With BEEF-vdW, we obtain for Ga1 Mn1 Rh2 (Fm-3m) a total magnetic moment per atom of 1.1 μB per atom.

With HSEsol, we obtain for Ba2IrBiO6 (P-1) a total magnetic moment per atom of 0.2 μB per atom.

With hybrid DFT (HSE06), we obtain for RhPd (P-6m2) (on the lattice of PtPd) a total magnetic moment per atom of 1.0 μB per atom.

Calculations on Bi1 Ir1 O6 Sr2 (P-1) with DFT (LDA) (remark: not the ground state) yield a total magnetic moment per atom of 0.1 μB per atom.

With hybrid DFT (HSE06), we obtain for FeRh3AlGa (I4/mmm) a total magnetic moment per atom of 0.8 μB per atom.

With DFT (r2SCAN), we obtain for B2 Fe3 Ni1 (Fmm2) a total magnetic moment per atom of 1.2 μB per atom.

With r²SCAN+SOC, we obtain for As2 Eu1 Mn2 (P-3m1) (remark: not the ground state) a total magnetic moment per atom of 2.6 μB per atom.

With DFT (r2SCAN), we obtain for Ca1 F6 In1 V1 (P312) (under uniaxial strain of -0.75% in the [0001] direction) a total magnetic moment per atom of 0.2 μB per atom.

Calculations on Ni5Si (Cmmm) with MS-PBEl yield a total magnetic moment per atom of 0.3 μB per atom.

Calculations on cerium oxytelluride (P-3m1) with TM yield a total magnetic moment per atom of 0.4 μB per atom.

With N12, we obtain for Hf2 O8 Ru1 Ti1 (Cmmm) (fixed Hf2ZrTiO8 cell) a total magnetic moment per atom of 0.2 μB per atom.

Calculations on AgMnInTe3 (P1) (+3% biaxial strain in the (100) plane) with LDA+U yield a total magnetic moment per atom of 0.0 μB per atom.

Calculations on CuSnO3 (Pnma) with PBEsol+SOC yield a total magnetic moment per atom of 0.2 μB per atom.

Calculations on Co1 Mg1 Ni3 Sc1 (R3m) with r²SCAN+rVV10 yield a total magnetic moment per atom of 0.4 μB per atom.

Calculations on Mn1 Nb1 Ta1 (Imma) with HISS (remark: doubtful: the cell isn't fully relaxed) yield a total magnetic moment per atom of 0.8 μB per atom.

Calculations on F6 Ni2 Sr1 (P-31m) with PBEsol+SOC yield a total magnetic moment per atom of 0.4 μB per atom.

Calculations on D019 WCo3 (P6_3/mmc) with BEEF-vdW yield a total magnetic moment per atom of 0.2 μB per atom.

Calculations on Tl2MnCl5Br (I4mm) with hybrid DFT (HSE06) yield a total magnetic moment per atom of 0.3 μB per atom.

With hybrid DFT (HSE06), we obtain for CrAs2 (Pnnm) (remark: not the ground state; doubtful: the cell isn't fully relaxed) a total magnetic moment per atom of 1.0 μB per atom.

Calculations on As1 Fe4 Sb1 (Imma) with DFT (LDA) yield a total magnetic moment per atom of 1.5 μB per atom.

With DFT (r2SCAN), we obtain for Cu2CoCrO4 (C2/m) (-1.2% biaxial strain in the (001) plane) a total magnetic moment per atom of 0.0 μB per atom.

Calculations on In2MnCdF6 (Fm-3m) (on the lattice of In2MnZnF6) with OFR2 yield a total magnetic moment per atom of 0.5 μB per atom.

With HSE06+D3(BJ), we obtain for S1 Se5 V1 Zr2 (Cm) a total magnetic moment per atom of 0.1 μB per atom.

Calculations on CdI2-type vanadium(IV) telluride (sheared by +4.5% between the [1-100] and [11-20] axes) with DFT (LDA) yield a total magnetic moment per atom of 0.2 μB per atom.

With PBEsol+SOC, we obtain for Sc4TiNbIn6 (I4/mmm) (remark: doubtful) a total magnetic moment per atom of 0.0 μB per atom.

With DFT-PBEsol, we obtain for Co1 Pt4 Zn1 (P4/mmm) a total magnetic moment per atom of 0.4 μB per atom.

Calculations on Eu1 Pt1 Si1 Sn2 (I4mm) with DFT (r2SCAN) yield a total magnetic moment per atom of 1.4 μB per atom.

Calculations on Cu1 Ti3 Zn2 (P4/mmm) with r²SCAN+rVV10 (remark: doubtful) yield a total magnetic moment per atom of 0.5 μB per atom.

With HISS, we obtain for Br5 Cl1 K2 V2 (Amm2) (fixed Rb2V2Br5Cl cell) a total magnetic moment per atom of 0.6 μB per atom.

With DFT-PBEsol, we obtain for Fe4Pd3Pt (C222) a total magnetic moment per atom of 1.6 μB per atom.

Calculations on AuMnS2 (R-3m) (on the lattice of AuCoS2) with DFT (LDA) yield a total magnetic moment per atom of 0.5 μB per atom.

With DFT (r2SCAN), we obtain for iron thiogallate (P-42m) (fixed FeGa2Se4 cell) a total magnetic moment per atom of 0.6 μB per atom.